Computed values

We ran rev-vdW-DF2 on CH₂C(CH₂)NCHCHN* dissociation to CH₂C(CH₂)N* + CHCHN* on NiAl(100)-Al and found that its TS N···C distance (bond cleavage) is 1.98 Å, its imaginary frequency of the transition state (magnitude, rigid slab) is 404 1/cm, its Bader charge on the adsorbate in the transition state (net) is -3.78 e and its ZPE(TS) − ZPE(reactant state) is -0.11 eV.